Formula & Symmetry & System & Functional & Theoretical energy gap [eV] \\
\hline
NbF4 & I4/mmm & +1% uniaxial strain along [100] & vdW-DF2 & 0.0 \\
In3Al2NAs4 & Imm2 & - & rMS-RPBEl & 0.0 \\